DFT results

| crystal | symmetry | system | method | remark | electronic DOS in a window of about ±0.4 eV centered on the Fermi energy [states/eV per atom] |
|---|---|---|---|---|---|
| PtSSe | No. 8 | point defect I_Se (site 3 of 4), 12.5% I-doped | rVV10 | - | 0.311 |
| Pd2Cu | No. 139 | point defect Ag_Cu, 1-in-9 replacement | DFT (LDA) | doubtful | 1.165 |